Crystal & Case & Functional & Remark & Result \\
\hline
amorphous HfO$_2$ with 6.7 OH/nm² & HfCl4 adsorbed on a full inhibitor layer of aniline (bound by aniline + OH* → C6H6N* + H2O; 4.2 per nm²), in-plane cell area 1.19 nm² & rev-vdW-DF2//r2SCAN+rVV10 & not checked against measurements; one patch of a glass that a learned potential made & molecular adsorption energy, E(surface + molecule) − E(surface) − E(molecule) -0.44 eV \\
wurtzite AlN with Zn on 8.33% of the cation sites and Si on 8.33% of the cation sites & stress-free, one quasi-random Al40Zn4Si4N48 cell & r2SCAN & the same calculation in r2SCAN+rVV10 missed its lab check & electromechanical coupling coefficient k_t² 5.3 % \\